Calculations on BaMnFeAs₂ (space group I-4m2) with DFT (r2SCAN) (remark: doubtful) yield an average DOS within approximately ±0.4 eV of the Fermi level of 0.629 states/eV per atom and a spin polarisation of the electronic states near the Fermi level of -13.96 %.

Calculations on the MgHfSn₂(11-20) surface (space group R-3m) (8.3-Å-thick slab) with AM05 yield an average DOS within approximately ±0.2 eV of the Fermi level of 0.547 states/eV per atom.

With DFT (PBEsol), we obtain for Pb₄SSeTe₂ (space group C2/m) a G_Hill of 28.61 GPa, a Young's modulus (Voigt–Reuss–Hill average) of 72.14 GPa, a ν_H of 0.261, a longitudinal acoustic velocity (polycrystalline average) of 3.273 km/s and a transverse wave speed c_T in a polycrystalline solid of 1.862 km/s.

Calculations on the alpha-Na₂UO₄(100) surface (5.7-Å-thick slab) with hybrid DFT (HSE06) yield an electron affinity of 2.38 eV.

Calculations on Ag4Al3 (space group R3) with LDA (VWN) yield an average DOS within approximately ±0.4 eV of the Fermi level of 0.321 states/eV per atom.

Calculations on the Sc₄GaC₂Bi(11-20) surface (space group P-6m2) (8.4-Å-thick slab) with BEEF-vdW yield an average DOS within approximately ±0.2 eV of the Fermi level of 0.405 states/eV per atom.

With DFT (PBEsol), we obtain for the TiTaWAl(110) surface (space group P4mm) (4.6-Å-thick slab) an electron work function of 4.89 eV.

Calculations on an Oᵢ (q = 0) center in HFeO₂ (space group P1) (32 atoms per supercell) with TASK yield a M_tot per cell of 0.000 Bohr magnetons and a maximum local spin moment of 4.191 Bohr magnetons.

Calculations on Ca₂HfThBr₁₂ (space group Pmm2) with r2SCAN+D3(BJ) yield a mean nearest-neighbour (NN) distance of hafnium for a coordination number of 8 of 2.828 angstrom.

Calculations on CdHgTe2 (space group P3m1) with hybrid DFT (HSE06) yield a calculated largest eigenvalue gap in the neighborhood of the Fermi level of 0.575 eV and a calculated gap between the highest occupied and lowest unoccupied levels of 0.575 eV.

Calculations on Sn₄SbAs₃S₂Te₈ (space group Cm) with DFT-LDA (remark: doubtful: it includes the strain energy of another functional's geometry) yield an energy of mixing ΔE_mix (reference states: Sn₂Sb₂STe₄ and Sn₂As₂STe₄, both in space group P-3m1) of 3.210 meV per atom.

Calculations on a V_N (q = 0) center (site 1 of 4) in Ga₂AlN₂As (space group Pm) (24 atoms per supercell) with DFT (r2SCAN) yield an average nearest-neighbor outward relaxation at the defect site of 0.000 angstrom and a largest displacement of a host atom of 0.308 angstrom.

With DFT-LDA, we obtain for a Pt_Cu center in Ti₃Cu₂Al (space group P4/mmm) (site fraction 1/8) (remark: doubtful: it includes the strain energy of another functional's geometry) a substitution energy E_sub of -1.75 eV.

Calculations on a S_Bi center (8-fold site) in RuBi₂O₆ (space group C2/m) (site fraction 1/8) with BEEF-vdW yield an average DOS within approximately ±0.4 eV of the Fermi level of 0.417 states/eV per atom.

Calculations on K2Sb2SeTe3 (space group P1) with DFT (PBEsol) yield a lattice parameter along the a axis of 6.531 angstrom, a length of lattice vector b of 6.848 angstrom and a unit-cell parameter c of 7.570 angstrom.

With r2SCAN+D4, we obtain for a neutral potassium-on-rubidium antisite defect in RbKAgP (space group #11) (32-atom cell, chemical potentials of the pure elements) a defect formation enthalpy ΔH_f of -0.04 eV.

Calculations on a V_Cd (q = 0) center (site 2 of 2) in Cd₂Zn₄S₃Se₃ (space group Pm) (24-atom cell, μ_i = μ_i(pure element)) with DFT (r2SCAN) yield a defect formation enthalpy ΔH_f of 3.70 eV.

With DFT (r2SCAN), we obtain for a Ta_Ga (q = 0) center in Hf₃Ta₂Ga₃ (space group P-31m) (48-atom cell, μ_i = μ_i(pure element)) a defect formation enthalpy ΔH_f of 2.18 eV.

With rev-vdW-DF2, we obtain for the InAl₃P₂As₂(11-20) surface (space group R3m) (10.0-Å-thick slab) an ionization potential (IP) of 5.42 eV.

With DFT (PBEsol), we obtain for a Si_P center in BaMg₂P₂ (space group I4/mmm) (site fraction 1/18) (remark: doubtful) a substitution energy E_sub of 2.26 eV.

Calculations on Rb₂K₂LiAgAs₂ (space group P-1) with hybrid DFT (HSE06) yield a calculated energy gap of 1.67 eV.

With r2SCAN+D3(BJ), we obtain for a sheet of WSSe (space group Pmma) (4 layers) a hole effective mass (harmonic mean over directions) of 0.789 m0.

With DFT (r2SCAN), we obtain for a Si_C center in Ti₂TlC (space group P6₃/mmc) (site fraction 1/8) a lattice parameter along the a axis of 3.211 angstrom, a unit-cell parameter c of 14.18 angstrom, an average distance from the impurity site to the 6 nearest atoms of 2.351 angstrom and a relative change in volume per atom of 3.433 %.

With HSE12, we obtain for Y₂Zn₂Al (space group P4/mbm) an average DOS within approximately ±0.2 eV of the Fermi level of 0.534 states/eV per atom.